* amorphous Ge<sub>13</sub>S<sub>61</sub>Se<sub>26</sub>: DFT-r2SCAN (remark: a learned potential made the glass) static relative permittivity ε<sub>r</sub> 5.699
* amorphous Si<sub>0.5</sub>Ca<sub>0.39</sub>Mg<sub>0.11</sub>O<sub>1.5</sub>: DFT-r2SCAN (remark: a learned potential made the glass) static relative permittivity ε<sub>r</sub> 8.043
* amorphous Si53Ge47 oxide: DFT-r2SCAN (remark: a learned potential made the glass) static relative permittivity ε<sub>r</sub> 4.364
* amorphous In56Al39Si5 oxide: DFT-r2SCAN (remark: a learned potential made the glass) static relative permittivity ε<sub>r</sub> 12.326
* amorphous Ge44S32Te24: DFT-r2SCAN (remark: a learned potential made the glass) static relative permittivity ε<sub>r</sub> 19.832
* amorphous Hf<sub>0.88</sub>Zr<sub>0.12</sub>O<sub>2</sub>: DFT-r2SCAN (remark: a learned potential made the glass) static relative permittivity ε<sub>r</sub> 20.335
* amorphous In<sub>0.52</sub>Si<sub>0.27</sub>W<sub>0.16</sub>Ga<sub>0.05</sub>O<sub>1.875</sub>: DFT-r2SCAN (remark: a learned potential made the glass) static relative permittivity ε<sub>r</sub> 10.970
* amorphous Zn66Zr26Sn8 oxide: DFT-r2SCAN (remark: a learned potential made the glass) static relative permittivity ε<sub>r</sub> 15.111
* amorphous LaHfSiO<sub>x</sub>N<sub>y</sub> (La:Hf:Si = 46:38:16, O:N = 94:6): DFT-r2SCAN (remark: a learned potential made the glass) static relative permittivity ε<sub>r</sub> 19.254
* amorphous Si<sub>0.74</sub>B<sub>0.18</sub>Li<sub>0.08</sub>O<sub>1.79</sub>: DFT-r2SCAN (remark: a learned potential made the glass) static relative permittivity ε<sub>r</sub> 4.127
* amorphous As<sub>39</sub>Ge<sub>18</sub>Se<sub>15</sub>Te<sub>28</sub>: DFT-r2SCAN (remark: a learned potential made the glass) static relative permittivity ε<sub>r</sub> 15.896
* amorphous Si53Al33Mg14 oxide: DFT-r2SCAN (remark: a learned potential made the glass) static relative permittivity ε<sub>r</sub> 6.292